DFT results

The reaction AsH3(g) → AsH2* + H* (dissociative adsorption) at the two atoms of one dimer (bare Si and bare Si) on Si(001)-(2×1) with all other surface sites capped by H (lateral cell area of 2.36 nm²) was studied in r²SCAN+rVV10, where its R(As-Si) in the transition-state geometry, new bond equals 2.41 Å, its R(H-Si) in the transition-state geometry, new bond equals 2.25 Å, its transition-state interatomic distance of the As–H bond broken in the reaction equals 1.61 Å and its lower bound on the imaginary vibrational wavenumber of the transition state equals 791 1/cm.

The reaction AsH2C(CH3)3(g) → AsHC(CH3)3* + H* (dissociative adsorption; AsHC(CH3)3 goes to the Si atom and H to the Ge atom) at the two atoms of one dimer (bare Si and bare Ge) on clean silicon (001) surface with a 2×1 reconstruction (lateral cell area of 2.36 nm²) was studied in r²SCAN+rVV10, where its R(As-Si) in the transition-state geometry, new bond equals 2.38 Å, its R(H-Ge) in the transition-state geometry, new bond equals 2.04 Å, its transition-state interatomic distance of the As–H bond broken in the reaction equals 1.68 Å and its lower bound on the imaginary vibrational wavenumber of the transition state equals 724 1/cm.